formula  symmetry  case  functional  E_surf [J/m^2]
CdSnS2(11-20) surface  P63mc  6.0 Å thick film  DFT (r2SCAN)  0.26